LDA run on orthorhombic Sr3BrCl5 [Amm2] (remark: doubtful: it includes the strain energy of another functional's geometry) finished: formation energy per atom = -2.6 eV per atom
PBEsol run on rhombohedral Ba3Bi2O8 [R-3m] finished: formation energy per atom = -1.8 eV per atom
r2SCAN run on tetragonal TiPdIrAu [I-4m2] finished: formation energy per atom = -0.5 eV per atom
r2SCAN+D3(BJ)+SOC run on trigonal HgCd2SSe2 [P3m1] finished: formation energy per atom = -0.6 eV per atom
RPA@r2SCAN run on KHSe [R3m] (remark: doubtful: it includes the strain energy of another functional's geometry) finished: formation energy per atom = -0.8 eV per atom; vs experimental value: KHSe (R-3m): formation enthalpy -150 kJ/mol
HSE06 run on hexagonal Zn3Ag3Al2 [P-62m] (remark: doubtful: it includes the strain energy of another functional's geometry) finished: formation energy per atom = 0.1 eV per atom
r2SCAN+D3(BJ)-ATM run on tetragonal MgAg2GeO4 [I-4] finished: formation energy per atom = -1.5 eV per atom
r2SCAN run on tetragonal Li6BiSb [P4/mmm], 1 + 1 superlattice finished: formation energy per atom = -0.7 eV per atom
PET-OMAD-S (machine-learned potential) run on KHf2N3 [P-3m1] finished: formation energy per atom = -1.5 eV per atom
PET-OMat-S (machine-learned potential) run on orthorhombic Mn3Fe2RuNi3Ga3 [Imm2] finished: formation energy per atom = -0.2 eV per atom
PET-OMAD-S+D3(BJ) (machine-learned potential) run on trigonal Bi4Sb2S3 [P-3m1] finished: formation energy per atom = -0.2 eV per atom
PBEsol run on monoclinic ordered ScSi0.25Ge0.75 [Cm] finished: formation energy per atom = -0.9 eV per atom
PET-OMat-S (machine-learned potential) run on tetragonal MgHg2MnTe4 [P-4m2] (remark: not the ground state) finished: formation energy per atom = -0.3 eV per atom
rev-vdW-DF2 run on monoclinic W3Te5S [Cm] (remark: doubtful: it includes the strain energy of another functional's geometry) finished: formation energy per atom = -0.2 eV per atom
r2SCAN run on monoclinic La2MgScNi4Ga4 [C2/m] finished: formation energy per atom = -0.6 eV per atom
PBEsol run on tetragonal YRu2GeSi [I4mm] finished: formation energy per atom = -0.8 eV per atom